First-principles data

| Crystal | Symmetry | Theory | Result |
|---|---|---|---|
| Ti6MnAl2 | P-62m, No. 189 | r²SCAN | Ti 3d partial density of states at the Fermi level per eV per Ti atom 0.94; Mn 3d partial density of states at the Fermi level per eV per Mn atom 0.44; Al 3p partial density of states at the Fermi level per eV per Al atom 0.25 |
| Ti3PdIn2 | P4/mmm, No. 123 | r²SCAN | Ti 3d partial density of states at the Fermi level per eV per Ti atom 0.75; Pd 4d partial density of states at the Fermi level per eV per Pd atom 0.25; In 5s partial density of states at the Fermi level per eV per In atom 0.012; In 5p partial density of states at the Fermi level per eV per In atom 0.093 |
| CaMgAg | P-62m, No. 189 | r²SCAN | Ca 3d partial density of states at the Fermi level per eV per Ca atom 0.57; Ag 4d partial density of states at the Fermi level per eV per Ag atom 0.027 |
| full-Heusler Rh2MnSb | Fm-3m | r²SCAN | Rh 4d partial density of states at the Fermi level per eV per Rh atom 0.80; Mn 3d partial density of states at the Fermi level per eV per Mn atom 0.17; Sb 5s partial density of states at the Fermi level per eV per Sb atom 0.083; Sb 5p partial density of states at the Fermi level per eV per Sb atom 0.37 |
| Hf11N12 | P-1, No. 2 | r²SCAN | Hf 5d partial density of states at the Fermi level per eV per Hf atom 0.36; N 2p partial density of states at the Fermi level per eV per N atom 0.080 |
| W2MnB2 | Immm, No. 71 | r²SCAN | W 5d partial density of states at the Fermi level per eV per W atom 0.54; Mn 3d partial density of states at the Fermi level per eV per Mn atom 0.94; B 2p partial density of states at the Fermi level per eV per B atom 0.091 |
| CaHf2F11 | Ibam, No. 72 | r²SCAN | Ca 3d partial density of states at the Fermi level per eV per Ca atom 0.013; Hf 5d partial density of states at the Fermi level per eV per Hf atom 0.012; F 2p partial density of states at the Fermi level per eV per F atom 0.92 |
| TbTiGe | I4/mmm, No. 139 | r²SCAN | Tb 5d partial density of states at the Fermi level per eV per Tb atom 0.44; Ti 3d partial density of states at the Fermi level per eV per Ti atom 0.69; Ge 4s partial density of states at the Fermi level per eV per Ge atom 0.004; Ge 4p partial density of states at the Fermi level per eV per Ge atom 0.091 |
| HfTiCuAu | P4mm, No. 99 | r²SCAN | Hf 5d partial density of states at the Fermi level per eV per Hf atom 0.56; Ti 3d partial density of states at the Fermi level per eV per Ti atom 0.78; Cu 3d partial density of states at the Fermi level per eV per Cu atom 0.046; Au 5d partial density of states at the Fermi level per eV per Au atom 0.052 |
| CaAu2P | Cm, No. 8 | r²SCAN | Ca 3d partial density of states at the Fermi level per eV per Ca atom 0.39; Au 5d partial density of states at the Fermi level per eV per Au atom 0.10; P 3p partial density of states at the Fermi level per eV per P atom 0.40 |
| Hf2TiNi4Si4 | Immm, No. 71 | r²SCAN | Hf 5d partial density of states at the Fermi level per eV per Hf atom 0.21; Ti 3d partial density of states at the Fermi level per eV per Ti atom 0.26; Ni 3d partial density of states at the Fermi level per eV per Ni atom 0.26; Si 3p partial density of states at the Fermi level per eV per Si atom 0.11 |
| YNiCu2Ga | Imm2, No. 44 | r²SCAN | Y 4d partial density of states at the Fermi level per eV per Y atom 0.72; Ni 3d partial density of states at the Fermi level per eV per Ni atom 0.58; Cu 3d partial density of states at the Fermi level per eV per Cu atom 0.12; Ga 4s partial density of states at the Fermi level per eV per Ga atom 0.076; Ga 4p partial density of states at the Fermi level per eV per Ga atom 0.58 |
| ScAgAu2 | Pmmn, No. 59 | r²SCAN | Sc 3d partial density of states at the Fermi level per eV per Sc atom 0.87; Ag 4d partial density of states at the Fermi level per eV per Ag atom 0.038; Au 5d partial density of states at the Fermi level per eV per Au atom 0.064 |
| YPtCuAl2 | I4mm, No. 107 | r²SCAN | Y 4d partial density of states at the Fermi level per eV per Y atom 0.82; Pt 5d partial density of states at the Fermi level per eV per Pt atom 0.31; Cu 3d partial density of states at the Fermi level per eV per Cu atom 0.13; Al 3p partial density of states at the Fermi level per eV per Al atom 0.49 |
| MgTaRhIr | I-4m2, No. 119 | r²SCAN | Ta 5d partial density of states at the Fermi level per eV per Ta atom 0.38; Rh 4d partial density of states at the Fermi level per eV per Rh atom 0.27; Ir 5d partial density of states at the Fermi level per eV per Ir atom 0.19 |
| CaY2Au6 | P6/mmm, No. 191 | r²SCAN | Ca 3d partial density of states at the Fermi level per eV per Ca atom 0.33; Y 4d partial density of states at the Fermi level per eV per Y atom 1.07; Au 5d partial density of states at the Fermi level per eV per Au atom 0.060 |
| Hf2Pt2Sn | P4/mbm, No. 127 | r²SCAN | Hf 5d partial density of states at the Fermi level per eV per Hf atom 0.50; Pt 5d partial density of states at the Fermi level per eV per Pt atom 0.14; Sn 5s partial density of states at the Fermi level per eV per Sn atom 0.043; Sn 5p partial density of states at the Fermi level per eV per Sn atom 0.19 |
| Ca3Ni2Zn4 | C2/m, No. 12 | r²SCAN | Ca 3d partial density of states at the Fermi level per eV per Ca atom 0.52; Ni 3d partial density of states at the Fermi level per eV per Ni atom 0.54; Zn 3d partial density of states at the Fermi level per eV per Zn atom 0.008 |
| K2AgMnBr6 | P21/c | r²SCAN+U+rVV10 | Ag 4d partial density of states at the Fermi level per eV per Ag atom 0.30; Mn 3d partial density of states at the Fermi level per eV per Mn atom 0.18; Br 4p partial density of states at the Fermi level per eV per Br atom 0.20 |
| Sc2AgAu | Fm-3m, No. 225 | r²SCAN | Sc 3d partial density of states at the Fermi level per eV per Sc atom 0.79; Ag 4d partial density of states at the Fermi level per eV per Ag atom 0.064; Au 5d partial density of states at the Fermi level per eV per Au atom 0.085 |
| Y2Fe2Si2B | C2/m | r²SCAN | Y 4d partial density of states at the Fermi level per eV per Y atom 0.40; Fe 3d partial density of states at the Fermi level per eV per Fe atom 0.53; Si 3p partial density of states at the Fermi level per eV per Si atom 0.083; B 2p partial density of states at the Fermi level per eV per B atom 0.12 |
| Ag3Te2Se4 | C2/m, No. 12 | r²SCAN+rVV10 | Ag 4d partial density of states at the Fermi level per eV per Ag atom 0.13; Te 5s partial density of states at the Fermi level per eV per Te atom 0.018; Te 5p partial density of states at the Fermi level per eV per Te atom 0.36; Se 4p partial density of states at the Fermi level per eV per Se atom 0.40 |
| BaAg3Bi2 | C2/m, No. 12 | r²SCAN+rVV10 | Ba 5d partial density of states at the Fermi level per eV per Ba atom 0.25; Ag 4d partial density of states at the Fermi level per eV per Ag atom 0.056; Bi 6s partial density of states at the Fermi level per eV per Bi atom 0.022; Bi 6p partial density of states at the Fermi level per eV per Bi atom 0.51 |
| LaRhSn3 | P2/m | r²SCAN | La 5d partial density of states at the Fermi level per eV per La atom 0.68; La 4f partial density of states at the Fermi level per eV per La atom 0.075; Rh 4d partial density of states at the Fermi level per eV per Rh atom 0.57; Sn 5s partial density of states at the Fermi level per eV per Sn atom 0.030; Sn 5p partial density of states at the Fermi level per eV per Sn atom 0.30 |